crystal	case	method	remark	result
a-InGaZnO (In:Ga:Zn = 4:1:1)	In atom (neighbours O at 2.07, 2.11, 2.13, 2.17, 2.19 and 2.47 Å; nearest metal In at 3.23 Å; 5.08 Å from the defect) at an O vacancy holding one H (charge 0; as H on metal; the missing O was bonded to 3 In and 1 Zn; nearest metals In at 1.9 Å, Ga at 1.9 Å, In at 2.5 Å, In at 3.0 Å and Zn at 3.0 Å)	HSE06 on r2SCAN geometries	not checked against measurements; a learned potential made the glass; the structure isn't a minimum in HSE06; it may ionize in a larger cell; this method's Ga and In couplings were 30 to 70% too small in two measured radicals; the isotropic part lacks core polarization; this form is never the stable one in HSE06	isotropic part of the ¹¹⁵In hyperfine tensor 32.0 MHz; A$_{min}$(¹¹⁵In) (hyperfine principal value of smallest magnitude) 31.3 MHz; middle eigenvalue of the In-115 hyperfine matrix (ordered by magnitude) 31.6 MHz; ¹¹⁵In hyperfine interaction along the principal axis of strongest coupling 33.0 MHz
a-Al$_{2}$O$_{3}$ with an OH site density of 7.2 sites/nm²	reaction O-H* + Ru(tmm)(CO)3 → O-Ru(CO)3(tmm·H)* (Ru(tmm)(CO)3 = tricarbonyl(trimethylenemethane)ruthenium) at a full inhibitor layer of acetic acid (bound by AcOH + OH* → C2H3O2* + H2O; 5.4 per nm²), 1.11 nm² periodic slab, gas held at 10 Pa	transition-state theory on optB88-vdW//r2SCAN+rVV10	not checked against measurements; a surface atom is drawn up, over an unknown barrier; from a constrained structure, not a true saddle; one patch of a glass that a learned potential made; the reference layer relaxed to a lower form; the slab has a lower form; with estimated vibrations	log10 of the first-order rate constant for reaction of the adsorbed species, in s⁻¹, at 250 °C -25.1